Within r²SCAN, Y3Mg2Pd2CuAl (Amm2) is found to have a spectral width of the indefinite-permittivity range of 0.00 eV and a ⟨ε_2^inter⟩ (800–2500 nm) of 41.
monoclinic MoO2(HPO4)·H2O (#11) was studied in r2SCAN + spin-orbit coupling, where its valence-band spin-splitting energy equals 0.00 meV, its spin-splitting parameter α of the valence band equals 0.00 eV Å, its conduction-band spin splitting Δ_c equals 0.00 meV and its coefficient α of the linear-in-k spin splitting in the conduction band equals 0.00 eV Å.
Within r2SCAN+rVV10, monoclinic PrTbNBr3 (#12) is found to have an electron effective mass for density of states calculations of 1.5 m_e, a N_C (300 K) of 4.5e+19 cm^-3, a splitting between the lowest and second-lowest conduction bands of 1.38 eV, a hole effective mass m_p* of 2.4 m_e, a m_h* (DOS) of 6.5 m_e and a hole effective density of states (Nv) at room temperature of 4.2e+20 cm^-3.
Within r²SCAN, cubic TaZn7 (#225) is found to have a shear elastic modulus of 39.8 GPa, an E-modulus of 107 GPa, a Poisson's ratio of 0.34, a crystallographic density D_x of 8.97 g cm⁻³, a bulk modulus B of 112 GPa and an A_U of 2.8.
Within r²SCAN, HfNi4Pd (F-43m) is found to have a magnitude of the Ni spin magnetic moment with spin-orbit coupling of 0.28 Bohr magnetons and a total spin moment M_spin with spin–orbit coupling (SOC) of 0.90 μB per formula unit.
rhombohedral SrCo3(CO3)4 (#146) was studied in r2SCAN+U, where its occupation n_3d per Co atom equals 7.2, its occupied Co 3d band centre relative to the VBM equals -2.43 eV, its occupation n_2p per C atom equals 1.4, its occupied C 2p band centre relative to the VBM equals -6.71 eV, its occupation n_2p per O atom equals 4.9 and its occupied O 2p band centre relative to the VBM equals -3.87 eV.
Within r²SCAN, cubic RuIrGaGe (#216) is found to have a bulk modulus B_0 of 238 GPa.
tetragonal Zr4Ni3As8 (#115) was studied in r²SCAN, where its CIELAB lightness L* equals 79, its CIELAB a* (+ red, − green) equals 2, its CIELAB b* (+ yellow, − blue) equals 2 and its metric chroma C*_ab equals 3.
triclinic C10H22CoN4O16P4 (#2) was studied in r2SCAN+U+rVV10, where its average atomic basin volume of nitrogen from Bader analysis equals 12.4 Å³, its average atomic basin volume of hydrogen from Bader analysis equals 3.4 Å³, its average atomic basin volume of cobalt from Bader analysis equals 9.2 Å³, its average atomic basin volume of carbon from Bader analysis equals 9.0 Å³, its average atomic basin volume of phosphorus from Bader analysis equals 3.5 Å³ and its average atomic basin volume of oxygen from Bader analysis equals 16.6 Å³.
monoclinic La3Cu3Ag (#12) was studied in r²SCAN, where its calculated band-gap energy equals 0.00 eV.
tetragonal MgPd14Bi (#123) was studied in r²SCAN, where its interband imaginary permittivity ε″ at 0.5 eV equals 116, its interband imaginary permittivity ε″ at 0.75 eV equals 70, its interband imaginary permittivity ε″ at 1 eV equals 52, its interband imaginary permittivity ε″ at 1.25 eV equals 37, its interband imaginary permittivity ε″ at 1.5 eV equals 28 and its interband imaginary permittivity ε″ at 2 eV equals 19.
Within r²SCAN, monoclinic Hf5Sb (#12) is found to have an interband imaginary permittivity ε″ at 0.5 eV of 60, an interband imaginary permittivity ε″ at 0.75 eV of 47, an interband imaginary permittivity ε″ at 1 eV of 41, an interband imaginary permittivity ε″ at 1.25 eV of 33, an interband imaginary permittivity ε″ at 1.5 eV of 28 and an interband imaginary permittivity ε″ at 2 eV of 22.
tetragonal Ca2Pd3AlSi4 (#115) was studied in r²SCAN, where its maximum ρλ over the transport axes equals 22.1 ×10⁻¹⁶ Ω m².
Ti4VGa3 (I4/mcm) was studied in r²SCAN, where its EFG V_zz (Ti) equals -0.82 ×10²¹ V/m², its η_Q(Ti) equals 0.27, its magnitude of e²qQ/h at the Ti site equals 4.89 MHz, its highest NQR transition frequency for Ti equals 1.04 MHz, its EFG V_zz (V) equals -3.70 ×10²¹ V/m² and its η_Q(V) equals 0.00.
monoclinic KAg2CuTe2 (#12) was studied in r2SCAN+rVV10, where its energy above the convex hull equals 27 meV/atom, its crystal binding energy relative to isolated atoms equals 3.13 eV/atom, its crystallographic density D_x equals 6.22 g cm⁻³ and its formation energy with SOC equals -0.395 eV/atom.
tetragonal V8Pt (#139) was studied in r²SCAN, where its calculated band-gap energy equals 0.00 eV.
Nb2Fe5GeB2 (P4/mbm) was studied in r²SCAN, where its EFG V_zz (Nb) equals 6.75 ×10²¹ V/m², its η_Q(Nb) equals 0.27, its magnitude of e²qQ/h at the Nb site equals 52.2 MHz, its highest NQR transition frequency for Nb equals 8.65 MHz, its EFG V_zz (Ge) equals 3.27 ×10²¹ V/m² and its η_Q(Ge) equals 0.15.
rhombohedral ErBe3P3 (#148) was studied in r2SCAN shifted to the HSE06 gap, where its refractive index at 589 nm (E ⊥ c) equals 3.76 and its refractive index along the c axis at 589 nm equals 4.43.
GdAuSn (P63mc) was studied in r²SCAN, where its DOS at E_F with SOC equals 0.11 per eV per atom.
Within r²SCAN, monoclinic Ti6Co3Ni (#11) is found to have an E_form of -0.21 eV/atom.
hexagonal SrBi4Si3O13 (#173) was studied in r²SCAN, where its average atomic basin volume of strontium from Bader analysis equals 16.1 Å³, its average atomic basin volume of bismuth from Bader analysis equals 18.3 Å³, its average atomic basin volume of silicon from Bader analysis equals 2.8 Å³ and its average atomic basin volume of oxygen from Bader analysis equals 15.0 Å³.
Y2Pt4Ga3Ge (P-4m2) was studied in r²SCAN, where its real dielectric function ε_1(633 nm) equals -3.5 and its ε″(633 nm) equals 17.
cubic La3Ru4Ga4 (#217) was studied in r²SCAN, where its DOS(E_F) equals 0.70 per eV per atom.
Within r2SCAN+U+rVV10, tetragonal CsRb2CuCl5 (#97) is found to have a volume of 30.5 Å^3/atom.